Simulation summary

Ag8LiNaCl10 in P-1
functional: B3LYP
remark: doubtful: it includes the strain energy of another functional's geometry
energy of mixing from NaAg4Cl5 and LiAg4Cl5 in the C2/m structure: 0.272 meV/atom